We ran GGA-PBEsol on Zn5CdSTe5 (space group P3m1) and found that its formation energy is -0.4 eV/atom.
We ran GGA-PBE on HfSi3C3Sn (space group Cm) (remark: doubtful: it includes the strain energy of another functional's geometry) and found that its formation energy is 0.2 eV/atom.
When NiCo2Ru2Si10 (space group R3m) is calculated with MACE-MPA-0 (machine-learned potential), the formation energy is -0.4 eV/atom.
When Mn4ZrCaSi4 (space group C2/m) is calculated with GGA-PBEsol, the formation energy is -0.5 eV/atom.